According to PBE0-D3(BJ)//ωB97X-D3(BJ), an intermediate in the gas-phase ligand-exchange reaction Ti(CH<sub>3</sub>)<sub>2</sub>Cl<sub>2</sub> + Al(CH<sub>3</sub>)<sub>3</sub> → Ti(CH<sub>3</sub>)<sub>3</sub>Cl + Al(CH<sub>3</sub>)<sub>2</sub>Cl (spin singlet, original and newly formed bonds coexisting) (remark: not checked against measurements) has an enthalpy at 298 K relative to the separated reactants of -33.7 kJ/mol.
According to r2SCAN-D4//ωB97X-D3(BJ), the reactant complex of the gas-phase abstraction Ru(cymene)(tmm) + F → Ru(cyclo[C(C(CH3)2)CHCHC(CH3)CHCH])(tmm) + HF (doublet; cymene: p-cymene, tmm: trimethylenemethane) (remark: not checked against measurements) has an enthalpy at 298 K relative to the separated reactants of -235.3 kJ/mol.
According to PW6B95-D3(BJ)//ωB97X-D3(BJ), the reactant complex (RC) for Al(CH<sub>3</sub>)<sub>2</sub>Cl + CH<sub>3</sub>C(O)OH → Al(CH<sub>3</sub>C(O)O)(CH<sub>3</sub>)<sub>2</sub> + HCl (protolysis, gas phase) (2S+1 = 1) (remark: not checked against measurements) has an enthalpy at 298 K relative to the separated reactants of -119.5 kJ/mol.
According to ωB97M-V//ωB97X-D3(BJ), the product complex of the vapor-phase ligand redistribution BBr<sub>2</sub>CH<sub>2</sub>CH<sub>3</sub> + Zn(C<sub>2</sub>H<sub>5</sub>)<sub>2</sub> → BBr(CH<sub>2</sub>CH<sub>3</sub>)<sub>2</sub> + Zn(C<sub>2</sub>H<sub>5</sub>)Br (2S+1 = 1) (remark: not checked against measurements) has an enthalpy at 298 K relative to the separated reactants of -158.9 kJ/mol.
According to PW6B95-D3(BJ)//ωB97X-D3(BJ), the reactant complex of the gas-phase oxidative addition MoI4 + Si2H6 → Mo(SiH3)2I4 (triplet) (remark: not checked against measurements) has an enthalpy at 298 K relative to the separated reactants of -17.1 kJ/mol.
According to r2SCAN-D4//ωB97X-D3(BJ), the reactant complex of the gas-phase abstraction Rh(EtCp)(CO)2 + O → Rh(cyclo[C(CHCH3)CHCHCHCH])(CO)2 + OH (S = 1) (remark: not checked against measurements) has an enthalpy at 298 K relative to the separated reactants of -83.4 kJ/mol.
At the PW6B95-D3(BJ)//ωB97X-D3(BJ) level, the reactant complex of the gas-phase abstraction Rh(EtCp)(chd) + OH → Rh(cyclo[CH2CHCHCHCHCH])(EtCp) + H2O (doublet; chd: 1,3-cyclohexadiene) (remark: not checked against measurements) shows an enthalpy at 298 K relative to the separated reactants of -127.1 kJ/mol.
At the ωB97M-V//ωB97X-D3(BJ) level, the product complex of the gas-phase ligand exchange SiHBr3 + AlH3 → SiH2Br2 + AlH2Br (singlet) (remark: not checked against measurements) shows an enthalpy at 298 K relative to the separated reactants of -110.7 kJ/mol.